Calculations on Cr4LiN5 (C2/m, No. 12) with r²SCAN yield a density of 5.50 g/cm³, an energy above competing phases of 45 meV/atom, a cohesive energy of 4.71 eV/atom and a states at Fermi level of 0.09 per eV per atom.